r2SCAN predicts that the (10-11) facet of Zr2SiN [P6_3/mmc, no. 194] has an E_vac − E_F of 3.57 eV.

r2SCAN gives the (310) facet of Hf4ZrN5 [I4/m, no. 87] an E_vac − E_F of 2.15 eV.

In the lab, Zr (P63/mmc) shows a work function of 3.9 eV (thermionic emission). r2SCAN gives the (10-11) facet of hcp Zr an E_vac − E_F of 3.80 eV.

r2SCAN predicts that the (10-2) facet of La2IrGe [P2_1/m, no. 11] has an E_vac − E_F of 2.87 eV.

r2SCAN predicts that the (001) facet of Nb2B5 [C2/c, no. 15] has an E_vac − E_F of 6.33 eV.

r2SCAN gives the (2-1-13) facet of Ta8Sn [R-3, no. 148] an E_vac − E_F of 4.67 eV.

r2SCAN predicts that the (110) surface of Pd2TiIn [Fm-3m] has an E_vac − E_F of 4.34 eV.

r2SCAN gives the (105) surface of Th3Cu4P4O2 [I4/mmm] an E_vac − E_F of 2.94 eV.

r2SCAN gives the (112) facet of HfCrSi [Pnma, no. 62] an E_vac − E_F of 4.29 eV.

r2SCAN predicts that the (001) facet of HfTiRe [Imma, no. 74] has an E_vac − E_F of 3.57 eV.

r2SCAN predicts that the (010) surface of HfSi [Cmcm] has an E_vac − E_F of 4.51 eV.

r2SCAN gives the (11-1) facet of Ni4Au2Si7 [C2/m, no. 12] (spin-paired calculation) an E_vac − E_F of 4.97 eV.

r2SCAN gives the (100) facet of ZrRhGe [Pnma, no. 62] an E_vac − E_F of 2.79 eV.

r2SCAN+rVV10 gives the (021) surface of VAs [P63/mmc] an E_vac − E_F of 4.88 eV.

r2SCAN gives the (110) surface of B2 PtAl [Pm-3m] an E_vac − E_F of 4.84 eV.

r2SCAN predicts that the (321) facet of Zr2Al [I4/mcm, no. 140] has an E_vac − E_F of 3.69 eV.